Calculated properties

A sheet of GaSe (+1.2% biaxial strain in its plane) was studied in GGA-PBE, where its ionization energy equals 5.78 eV. Within HSEsol, a two-dimensional crystal of PbSb2Te4 is found to have an ionization energy of 5.42 eV.